Computed values

formula  case  functional  remark  ε(+2/+1) − E_VBM, 4H-SiC [eV]  ε(+1/0) − E_VBM, 4H-SiC [eV]
C dangling bond (backed by three Si, a C adatom over a second-layer C) with P in place of the C near the interface of SiO2 on the polar faces of 4H-SiC  depth 0.4 Å in a-SiO2 from interface 1, on Si-face 4H-SiC (0001)  DFT (r2SCAN)  one site in one model; the same calculation in HSE06 missed its lab check  0.20  0.62